[ZrF6]²⁻ dissolved in water, six-coordinate octahedral, total spin 0
functional: B3LYP-D4/C-PCM with no outer waters
zero-point energy: 25.5 kJ/mol
harmonic wavenumber of the symmetric stretch of the bonds to Zr: 545 cm-1
coordination number of Zr: 6

NO2⁻ in aqueous solution, singlet; ligand, in any protonation state: nitrite
functional: B3LYP-D4/C-PCM with no outer waters
zero-point energy: 20.8 kJ/mol

[MoOF5]⁻ dissolved in water, six-coordinate octahedral, total spin 0
functional: B3LYP-D4/C-PCM with no outer waters
zero-point energy: 34.9 kJ/mol
coordination number of Mo: 6

[TeCl6]²⁻ dissolved in water, six-coordinate octahedral, total spin 0
functional: B3LYP-D4/C-PCM with no outer waters
zero-point energy: 13.0 kJ/mol
harmonic wavenumber of the symmetric stretch of the bonds to Te: 261 cm-1
coordination number of Te: 6

[VO2Cl2]⁻ dissolved in water, singlet with a tetrahedral ligand arrangement
functional: B3LYP-D4/C-PCM with no outer waters
zero-point energy: 23.1 kJ/mol
coordination number of V: 4